First-principles data

Within r²SCAN, oxygen interstitial (O_i) in a-In-Ga-Zn-O with In:Ga:Zn = 1:3:2 (charge -2, as an oxide ion, with O bonded to Ga at 1.94 Å, Ga at 1.98 Å, Ga at 2.02 Å, In at 2.26 Å) (remark: a learned potential made the glass) is found to have a highest harmonic wavenumber of the defect's atoms, with the host held of 588 cm-1 and a Bader charge of that O of -1.32 e.
interstitial O in amorphous InGaZnO4 of low density (4.75 g/cm³) (charge -2, as an oxide ion, with O bonded to Ga at 2.05 Å, Ga at 2.12 Å, Zn at 2.13 Å, In at 2.15 Å, In at 2.47 Å) was studied in r²SCAN (remark: a learned potential made the glass), where its highest harmonic wavenumber of the defect's atoms, with the host held equals 479 cm-1 and its Bader charge of that O equals -1.34 e.
one added water molecule (whole or as two hydroxyls) in amorphous In-Ga-Zn oxide (In:Ga:Zn = 2:1:2) (charge 0, as two hydroxyls, with O bonded to Ga at 1.85 Å, Zn at 1.97 Å, and O bonded to Zn at 2.01 Å, In at 2.13 Å) was studied in r²SCAN (remark: a learned potential made the glass), where its highest harmonic wavenumber of the defect's atoms, with the host held equals 3717 cm-1 and its mean Bader charge of that O equals -1.29 e.
Within r²SCAN, chlorine interstitial (Cl_i) in a-In-Ga-Zn-O with In:Ga:Zn = 4:1:1 (charge -1, as a chloride ion, with Cl bonded to Zn at 2.40 Å, In at 2.55 Å, In at 2.78 Å, In at 2.98 Å) (remark: a learned potential made the glass) is found to have a highest harmonic wavenumber of the defect's atoms, with the host held of 257 cm-1 and a Bader charge of that Cl of -0.67 e.
amorphous gallium zinc oxide (Ga:Zn = 1:2 in atomic ratio) with interstitial oxygen (charge -2, as an oxide ion, with O bonded to Zn at 1.83 Å, Zn at 1.97 Å, Zn at 2.01 Å) was studied in r²SCAN (remark: a learned potential made the glass), where its highest harmonic wavenumber of the defect's atoms, with the host held equals 624 cm-1 and its Bader charge of that O equals -1.29 e.